DFT results

trigonal HgGeTe in P3m1
functional: optB86b-vdW
electronic DOS in a window of about ±0.4 eV centered on the Fermi energy: 0.201 states/eV per atom

monoclinic In₄AlGaN₆ in Pm, -1% [100] uniaxial strain
functional: GFN1-xTB (tight binding)
E_strained − E_unstrained: 0.455 meV/atom
uniaxial normal stress (compression negative): -0.936 GPa

monoclinic TeSe₂ in C2/m
functional: optB88-vdW
remark: without LO-TO splitting
highest optical phonon frequency at Γ: 179 cm^-1

orthorhombic Si₂CSn in Fmm2, (010) plane strained biaxially by -3%
functional: BEEF-vdW
lowest zone-center optical phonon frequency (negative if imaginary): 143.1 cm^-1